HSEsol predicts that HfZr<sub>2</sub>NiRu<sub>2</sub> (I4mm) (remark: doubtful: the cell and its end members may not have kept one structure) has a ΔE<sub>mix</sub> vs. P4/mmm HfZr<sub>2</sub>Ru<sub>3</sub> and P4/mmm HfZr<sub>2</sub>Ni<sub>3</sub> of 37.90 meV atom⁻¹. LDA predicts that Hf2Zr4Ni3Ru3 (I4/mmm) (remark: doubtful: it includes the strain energy of another functional's geometry) has a ΔE<sub>mix</sub> vs. P4/mmm HfZr<sub>2</sub>Ru<sub>3</sub> and P4/mmm HfZr<sub>2</sub>Ni<sub>3</sub> of 45.48 meV atom⁻¹.